Computed values

Formula & Symmetry & System & Method & Remark & Result \\
\hline
Si (elemental silicon) & Fd$\bar{3}$m, #227 & ordered Zn-for-Si substitution (1 per 16 Si sites), F$\bar{4}$3m Si$_{15}$Zn cell, zero net charge, [111] tensile loading, transverse and shear stresses relaxed & RPBE & - & true tensile stress (at 1% tensile strain) 1.18 GPa; true tensile stress (at 2.5% tensile strain) 2.75 GPa; true tensile stress (at 5% tensile strain) 5.34 GPa; true tensile stress (at 7.5% tensile strain) 8.28 GPa; true tensile stress (at 10% tensile strain) 11.2 GPa; true tensile stress (at 12.5% tensile strain) 13.7 GPa \\
AlN (aluminium nitride) & P6$_3$mc, #186 & ordered P-for-N substitution (1 per 8 N sites), WZ structure, P3m1 Al$_8$N$_7$P cell, charge state q = 0, tension ∥ [0001], other σ$_{ij}$ = 0 & DFT (r2SCAN) & - & true tensile stress (at 11.9% tensile strain) 30.0 GPa; true tensile stress (at 12.5% tensile strain) 30.0 GPa \\
Ta (elemental tantalum) & Im$\bar{3}$m, #229 & uniaxial tension along [111] superimposed on a constant hydrostatic pressure of 4 GPa, other stress components relaxed, stress and strain relative to the hydrostatic state & DFT (PBEsol) & past the first instability in r2SCAN & true tensile stress (at 37.5% tensile strain) 32.3 GPa; true tensile stress (at 40% tensile strain) 30.5 GPa \\
Ir (iridium) & Fm$\bar{3}$m, #225 & uniaxial tension along [111] superimposed on a constant hydrostatic pressure of 4 GPa, other stress components relaxed, stress and strain relative to the hydrostatic state & DFT (PBEsol) & past the first instability in r2SCAN & true tensile stress (at 10% tensile strain) 48.0 GPa; true tensile stress (at 12.5% tensile strain) 52.5 GPa; true tensile stress (at 15% tensile strain) 54.6 GPa; true tensile stress (at 17.5% tensile strain) 55.3 GPa; true tensile stress (at 20% tensile strain) 55.1 GPa; true tensile stress (at 22.5% tensile strain) 53.6 GPa \\
RuSi & Pm-3m & in tension along [110], other stresses relaxed & DFT (PBEsol) & past the first instability in r2SCAN & true tensile stress (at 7.5% tensile strain) 18.5 GPa; true tensile stress (at 10% tensile strain) 23.4 GPa; true tensile stress (at 12.5% tensile strain) 27.2 GPa; true tensile stress (at 15% tensile strain) 30.1 GPa; true tensile stress (at 17.5% tensile strain) 32.2 GPa; true tensile stress (at 20% tensile strain) 33.6 GPa \\
InP (indium monophosphide) & F$\bar{4}$3m, #216 & uniaxial tension along [100] superimposed on a constant hydrostatic pressure of 8 GPa, other stress components relaxed, stress and strain relative to the hydrostatic state & DFT (PBEsol) & - & true tensile stress (at 1% tensile strain) 0.54 GPa; true tensile stress (at 2.5% tensile strain) 1.42 GPa; true tensile stress (at 5% tensile strain) 3.06 GPa; true tensile stress (at 7.5% tensile strain) 4.93 GPa; true tensile stress (at 10% tensile strain) 6.97 GPa; true tensile stress (at 12.5% tensile strain) 9.16 GPa \\
C (carbon) & Fd$\bar{3}$m, #227 & tensile axis ∥ [211], all other σ$_{ij}$ = 0 & RPBE & - & true tensile stress (at 1% tensile strain) 10.8 GPa; true tensile stress (at 2.5% tensile strain) 25.7 GPa; true tensile stress (at 5% tensile strain) 47.5 GPa; true tensile stress (at 7.5% tensile strain) 65.1 GPa; true tensile stress (at 10% tensile strain) 78.2 GPa; true tensile stress (at 12.5% tensile strain) 85.2 GPa \\
Rh (elemental rhodium) & Fm$\bar{3}$m, #225 & uniaxial tension along [100] superimposed on a constant hydrostatic pressure of 4 GPa, other stress components relaxed, stress and strain relative to the hydrostatic state & DFT (r2SCAN) & run without spin, though a magnetic state lies lower at the highest stress; past the first instability in r2SCAN & true tensile stress (at 12.5% tensile strain) 32.2 GPa; true tensile stress (at 15% tensile strain) 34.6 GPa; true tensile stress (at 17.5% tensile strain) 35.8 GPa; true tensile stress (at 20% tensile strain) 36.7 GPa; true tensile stress (at 22.5% tensile strain) 37.7 GPa; true tensile stress (at 25% tensile strain) 38.6 GPa \\
MoSi2 & I4/mmm & C11b structure, in tension along [101], other stresses relaxed & RPBE & - & true tensile stress (at 1% tensile strain) 4.34 GPa; true tensile stress (at 2.5% tensile strain) 10.3 GPa; true tensile stress (at 5% tensile strain) 18.5 GPa; true tensile stress (at 7.5% tensile strain) 24.6 GPa; true tensile stress (at 10% tensile strain) 29.1 GPa \\
W (wolfram) & Im$\bar{3}$m, #229 & tensile axis ∥ [221], all other σ$_{ij}$ = 0 & RPBE & - & true tensile stress (at 1% tensile strain) 3.60 GPa; true tensile stress (at 2.5% tensile strain) 8.42 GPa; true tensile stress (at 5% tensile strain) 15.3 GPa; true tensile stress (at 7.5% tensile strain) 21.0 GPa; true tensile stress (at 10% tensile strain) 25.0 GPa; true tensile stress (at 12.5% tensile strain) 28.5 GPa \\
Al (aluminium) & Fm$\bar{3}$m, #225 & uniaxial tension along [100] superimposed on a constant hydrostatic pressure of 4 GPa, other stress components relaxed, stress and strain relative to the hydrostatic state & DFT (r2SCAN) & past the first instability in r2SCAN & true tensile stress (at 20% tensile strain) 16.1 GPa; true tensile stress (at 22.5% tensile strain) 17.3 GPa; true tensile stress (at 25% tensile strain) 18.2 GPa; true tensile stress (at 27.5% tensile strain) 18.8 GPa; true tensile stress (at 30% tensile strain) 19.2 GPa; true tensile stress (at 32.5% tensile strain) 19.3 GPa \\
Mo & Im-3m & in uniaxial strain normal to (111), lateral lattice held & RPBE & past the first instability in r2SCAN & true tensile stress (at 15% tensile strain) 32.2 GPa; true tensile stress (at 18% tensile strain) 34.8 GPa; true tensile stress (at 21% tensile strain) 37.0 GPa; true tensile stress (at 24% tensile strain) 38.8 GPa; true tensile stress (at 27% tensile strain) 40.0 GPa; true tensile stress (at 30% tensile strain) 40.7 GPa \\
Ru (elemental ruthenium) & P6$_3$/mmc, #194 & tensile axis ∥ [10$\bar{1}$1], all other σ$_{ij}$ = 0 & DFT (PBEsol) & - & true tensile stress (at 1% tensile strain) 5.09 GPa; true tensile stress (at 2.5% tensile strain) 12.2 GPa; true tensile stress (at 5% tensile strain) 21.9 GPa; true tensile stress (at 7.5% tensile strain) 28.5 GPa; true tensile stress (at 8.8% tensile strain) 30.1 GPa; true tensile stress (at 10% tensile strain) 30.7 GPa \\
Ge (germanium) & Fd$\bar{3}$m, #227 & tensile axis ∥ [211], all other σ$_{ij}$ = 0 & DFT (PBEsol) & - & true tensile stress (at 15% tensile strain) 12.4 GPa; true tensile stress (at 17.5% tensile strain) 13.0 GPa; true tensile stress (at 20% tensile strain) 13.2 GPa; true tensile stress (at 22.5% tensile strain) 13.0 GPa; true tensile stress (at 25% tensile strain) 12.7 GPa \\
In (indium metal) & I4/mmm, #139 & body-centred tetragonal structure, in tension along [100], other stresses relaxed & RPBE & in r2SCAN the structure is unstable, or nearly so, even before it's strained; so low a stress is rough, and there may be a later peak & true tensile stress (at 1% tensile strain) 0.06 GPa; true tensile stress (at 2.5% tensile strain) 0.21 GPa; true tensile stress (at 5% tensile strain) 0.43 GPa; true tensile stress (at 7.5% tensile strain) 0.60 GPa; true tensile stress (at 8.8% tensile strain) 0.64 GPa; true tensile stress (at 9.3% tensile strain) 0.64 GPa \\
SiC (carborundum) & F$\bar{4}$3m, #216 & tensile axis ∥ [111], all other σ$_{ij}$ = 0 & DFT (PBEsol) & - & true tensile stress (at 15% tensile strain) 48.1 GPa; true tensile stress (at 17.5% tensile strain) 47.4 GPa; true tensile stress (at 20% tensile strain) 42.1 GPa \\
WSi$_2$ (tungsten silicide) & I4/mmm, #139 & C11b-type structure, tensile axis [101], uniaxial stress state & RPBE & past the first instability in r2SCAN & true tensile stress (at 12.5% tensile strain) 33.3 GPa; true tensile stress (at 15% tensile strain) 34.2 GPa; true tensile stress (at 17.5% tensile strain) 33.6 GPa; true tensile stress (at 20% tensile strain) 30.8 GPa \\
MoP (molybdenum monophosphide) & P$\bar{6}$m2, #187 & WC-type, uniaxial tension along [2$\bar{1}$$\bar{1}$0], other stress components relaxed & DFT (PBEsol) & - & true tensile stress (at 15% tensile strain) 22.5 GPa; true tensile stress (at 17.5% tensile strain) 22.0 GPa \\
GaN (gallium mononitride) & P6$_3$mc, #186 & wurtzite phase, under uniaxial tensile stress in the [0001] direction & DFT (r2SCAN) & - & true tensile stress (at 1% tensile strain) 3.63 GPa; true tensile stress (at 2.5% tensile strain) 9.09 GPa; true tensile stress (at 5% tensile strain) 17.4 GPa; true tensile stress (at 7.5% tensile strain) 24.9 GPa; true tensile stress (at 10% tensile strain) 30.8 GPa; true tensile stress (at 12.5% tensile strain) 34.2 GPa \\
AuAl$_2$ (gold dialuminide) & Fm$\bar{3}$m, #225 & fluorite lattice, pulled along [110], free to deform laterally and in shear & DFT (r2SCAN) & - & true tensile stress (at 1% tensile strain) 1.27 GPa; true tensile stress (at 2.5% tensile strain) 3.45 GPa; true tensile stress (at 5% tensile strain) 7.14 GPa; true tensile stress (at 7.5% tensile strain) 10.7 GPa; true tensile stress (at 10% tensile strain) 13.7 GPa; true tensile stress (at 12.5% tensile strain) 15.3 GPa \\
Cu (copper) & Fm$\bar{3}$m, #225 & under uniaxial strain perpendicular to (100), in-plane lattice parameters fixed & RPBE & - & true tensile stress (at 1.2% tensile strain) 1.78 GPa; true tensile stress (at 3% tensile strain) 4.28 GPa; true tensile stress (at 6% tensile strain) 7.98 GPa; true tensile stress (at 9% tensile strain) 11.1 GPa; true tensile stress (at 12% tensile strain) 13.7 GPa; true tensile stress (at 15% tensile strain) 15.8 GPa \\
GaAs (gallium monoarsenide) & F$\bar{4}$3m, #216 & tensile axis ∥ [110], all other σ$_{ij}$ = 0 & DFT (r2SCAN) & - & true tensile stress (at 15% tensile strain) 11.7 GPa; true tensile stress (at 17.5% tensile strain) 12.6 GPa; true tensile stress (at 20% tensile strain) 13.3 GPa; true tensile stress (at 22.5% tensile strain) 13.6 GPa; true tensile stress (at 25% tensile strain) 13.6 GPa; true tensile stress (at 27.5% tensile strain) 13.6 GPa \\
Ti (titanium) & P6$_3$/mmc, #194 & tensile axis ∥ [0001], all other σ$_{ij}$ = 0 & RPBE & in r2SCAN the structure is unstable, or nearly so, even before it's strained; sensitive to the electronic smearing & true tensile stress (at 45% tensile strain) 22.2 GPa; true tensile stress (at 47.5% tensile strain) 22.0 GPa; true tensile stress (at 50% tensile strain) 21.7 GPa \\
LiTaO3 & R3c & LiNbO3-type structure, in uniaxial strain normal to (11-20), lateral lattice held & DFT (r2SCAN) & - & true tensile stress (at 1.2% tensile strain) 2.83 GPa; true tensile stress (at 3% tensile strain) 6.64 GPa; true tensile stress (at 6% tensile strain) 11.7 GPa; true tensile stress (at 7.5% tensile strain) 12.8 GPa; true tensile stress (at 8.1% tensile strain) 12.9 GPa; true tensile stress (at 9% tensile strain) 12.7 GPa \\
Nb & Im-3m & in tension along [110], other stresses relaxed & RPBE & past the first instability in r2SCAN & true tensile stress (at 30% tensile strain) 25.5 GPa; true tensile stress (at 32.5% tensile strain) 25.9 GPa; true tensile stress (at 35% tensile strain) 26.1 GPa; true tensile stress (at 37.5% tensile strain) 26.2 GPa; true tensile stress (at 40% tensile strain) 26.1 GPa; true tensile stress (at 42.5% tensile strain) 25.9 GPa \\
SiO2 & P3121 & α-quartz structure, in uniaxial strain normal to (0001), lateral lattice held & DFT (PBEsol) & - & true tensile stress (at 30% tensile strain) 44.6 GPa; true tensile stress (at 33% tensile strain) 48.6 GPa; true tensile stress (at 36% tensile strain) 52.3 GPa; true tensile stress (at 39% tensile strain) 55.5 GPa; true tensile stress (at 40.4% tensile strain) 56.9 GPa; true tensile stress (at 42% tensile strain) 55.4 GPa \\
RuAl (ruthenium monoaluminide) & Pm$\bar{3}$m, #221 & under uniaxial strain perpendicular to (111), in-plane lattice parameters fixed & DFT (PBEsol) & past the first instability in r2SCAN & true tensile stress (at 18% tensile strain) 32.0 GPa; true tensile stress (at 21% tensile strain) 32.6 GPa; true tensile stress (at 24% tensile strain) 32.7 GPa; true tensile stress (at 27% tensile strain) 32.9 GPa; true tensile stress (at 30% tensile strain) 33.0 GPa; true tensile stress (at 33% tensile strain) 33.0 GPa \\
TiN (titanium(III) nitride) & Fm$\bar{3}$m, #225 & tensile axis [111], superimposed isotropic tension held at 2 GPa, remaining stresses relaxed, with the hydrostatically expanded crystal as the stress and strain reference & RPBE & past the first instability in r2SCAN & true tensile stress (at 30% tensile strain) 84.9 GPa; true tensile stress (at 32.5% tensile strain) 88.1 GPa; true tensile stress (at 35% tensile strain) 90.5 GPa; true tensile stress (at 37.5% tensile strain) 92.2 GPa; true tensile stress (at 40% tensile strain) 93.3 GPa; true tensile stress (at 42.5% tensile strain) 93.7 GPa \\
CoSi2 & Fm-3m & fluorite-type structure, in uniaxial strain normal to (100), lateral lattice held & DFT (PBEsol) & past the first instability in r2SCAN & true tensile stress (at 27% tensile strain) 32.3 GPa; true tensile stress (at 30% tensile strain) 33.6 GPa; true tensile stress (at 33% tensile strain) 34.9 GPa; true tensile stress (at 36% tensile strain) 35.9 GPa; true tensile stress (at 39% tensile strain) 36.6 GPa; true tensile stress (at 42% tensile strain) 37.1 GPa \\
HfO2 & P21/c & baddeleyite structure, axes a < b < c, β = 100°, in uniaxial strain normal to (100), lateral lattice held & DFT (PBEsol) & past the first instability in r2SCAN & true tensile stress (at 10.5% tensile strain) 31.6 GPa; true tensile stress (at 11.6% tensile strain) 33.3 GPa; true tensile stress (at 12% tensile strain) 33.1 GPa; true tensile stress (at 12.4% tensile strain) 32.5 GPa; true tensile stress (at 12.8% tensile strain) 20.1 GPa; true tensile stress (at 13.5% tensile strain) 21.1 GPa \\
BN (boron nitride) & P6$_3$/mmc, #194 & layered hexagonal structure, in tension along [0001], other stresses relaxed & r²SCAN+rVV10 & - & true tensile stress (at 1% tensile strain) 0.35 GPa; true tensile stress (at 2.5% tensile strain) 0.80 GPa; true tensile stress (at 5% tensile strain) 1.37 GPa; true tensile stress (at 7.5% tensile strain) 1.76 GPa; true tensile stress (at 10% tensile strain) 2.01 GPa; true tensile stress (at 12.5% tensile strain) 2.15 GPa \\